DFT results

DFT-r2SCAN run on Tl3Tb5 (P6_3/mcm) finished: 450 nm reflectance = 45 %, 550 nm reflectance = 54 %, 633 nm reflectance = 53 %, 650 nm reflectance = 52 %
r2SCAN+rVV10 run on ThHgTl2Br6 (R3) finished: convex hull distance ΔE_hull = 109 meV atom⁻¹, cohesive energy per atom = 3.35 eV per atom, density ρ = 5.35 g/cc, energy of formation including the spin-orbit interaction = -1.239 eV per atom
DFT-r2SCAN run on InPd3Zr8 (P4/mmm) finished: colour parameter L* = 82, a* coordinate in CIELAB color space = 0.00, b* coordinate in CIELAB colour space = 2, C* (CIELAB color) = 2
r2SCAN+rVV10 run on Sr2RaSe3 (P-3m1) finished: electron density-of-states effective mass = 1.0 mₑ, effective density of states for electrons at T = 300 K = 2.6e+19 per cm³, energy separation to the next conduction band = 1.49 eV, hole effective mass = 0.90 mₑ, hole density-of-states effective mass = 1.1 mₑ, effective density of states in the valence band at 300 K = 2.9e+19 per cm³